Calculated properties

low-density amorphous InGaZnO4 (5.24 g/cm³), O vacancy holding one H (charge 0; as H on metal; the missing O was bonded to 2 Ga and 1 Zn; nearest metals Zn at 1.6 Å, Ga at 1.9 Å, Ga at 2.7 Å, Zn at 2.8 Å and Zn at 3.6 Å) by hybrid DFT (HSE06) (remark: not checked against measurements; a learned potential made the glass) -> energy relative to the average of the two neighboring charge states (positive if this form is never stable) 0.71 eV